First-principles data

When a neutral Nb vacancy (site 1 of 5) in Nb14VSn in P4/mmm (32-atom cell) is calculated with optB88-vdW, the near-Fermi-level density of states (DOS, window half-width ≈ 0.4 eV) is 1.174 states/eV per atom.
We ran optB88-vdW on a neutral vacant selenium site (6-fold site) in In6Se3S2 in C2/m, #12 (33 atoms per supercell) and found that its near-Fermi-level density of states (DOS, window half-width ≈ 0.4 eV) is 0.328 states/eV per atom.
When tungsten incorporated on the zirconium sublattice in InPtZr6 in Pm-3, #200 (1 out of 24) is calculated with HSE, the near-Fermi-level density of states (DOS, window half-width ≈ 0.4 eV) is 0.705 states/eV per atom.
When AgGdSi in P-62m, #189 is calculated with HSEsol, the near-Fermi-level density of states (DOS, window half-width ≈ 0.4 eV) is 0.140 states/eV per atom, the spin polarization near the Fermi level is 4.77 % and the maximum local spin moment is 7.085 Bohr magnetons.
When neutral antisite cobalt on the manganese sublattice in ZnCoRhMn in F-43m, #216 (32 atoms per supercell) is calculated with GGA-PBEsol, the near-Fermi-level density of states (DOS, window half-width ≈ 0.4 eV) is 1.025 states/eV per atom, the spin polarization near the Fermi level is 28.41 %, the net spin magnetic moment per cell is 28.1 Bohr magnetons and the maximum local spin moment is 2.761 Bohr magnetons.
When a neutral vacant strontium site in BiAuSr2 in P4/mmm, #123 (32 atoms per supercell) is calculated with r²SCAN, the near-Fermi-level density of states (DOS, window half-width ≈ 0.4 eV) is 0.313 states/eV per atom.
We ran r²SCAN on a neutral vacant nickel site in NiMg in P63/mmc, #194 (36 atoms per supercell) and found that its near-Fermi-level density of states (DOS, window half-width ≈ 0.4 eV) is 0.695 states/eV per atom.
We ran GGA-PBEsol on W2Zr2C3 in R-3m, #166 and found that its near-Fermi-level density of states (DOS, window half-width ≈ 0.4 eV) is 0.312 states/eV per atom.
We ran LDA on zinc incorporated on the indium sublattice (site 2 of 3) in In8AgCa2 in P4/mmm, #123 (1 out of 32) and found that its near-Fermi-level density of states (DOS, window half-width ≈ 0.4 eV) is 0.443 states/eV per atom.
We ran HSE on Gd substituting for Ti (12-fold site) in Ti5Se4 in I4/m (1 in 15) and found that its near-Fermi-level density of states (DOS, window half-width ≈ 0.4 eV) is 0.231 states/eV per atom, its spin polarization near the Fermi level is 48.39 %, its net spin magnetic moment per cell is 13.9 Bohr magnetons and its maximum local spin moment is 7.300 Bohr magnetons.
When Zn4Se5O3 in P-43m is calculated with GGA-PBEsol, the near-Fermi-level density of states (DOS, window half-width ≈ 0.4 eV) is 0.953 states/eV per atom.
We ran MS1 on thallium incorporated on the gallium sublattice in ordered In0.5Ga0.5As in R-3m, #166 (1 out of 7) and found that its near-Fermi-level density of states (DOS, window half-width ≈ 0.4 eV) is 0.489 states/eV per atom.
When beta′-Cu4Ti is calculated with r²SCAN+rVV10, the near-Fermi-level density of states (DOS, window half-width ≈ 0.4 eV) is 0.522 states/eV per atom.
When RuRh5Pd2 in I4/mmm is calculated with LDA, the near-Fermi-level density of states (DOS, window half-width ≈ 0.4 eV) is 1.316 states/eV per atom.
When Mo9Nb3S6As2Se16 in Cm, #8 (distant dopant pair) is calculated with HISS, the near-Fermi-level density of states (DOS, window half-width ≈ 0.4 eV) is 0.348 states/eV per atom.
We ran r²SCAN on a neutral vacant cobalt site in In2CuCo in P4/mmm, #123 (32 atoms per supercell) and found that its near-Fermi-level density of states (DOS, window half-width ≈ 0.4 eV) is 0.358 states/eV per atom, its spin polarization near the Fermi level is -3.89 % and its maximum local spin moment is 1.365 Bohr magnetons.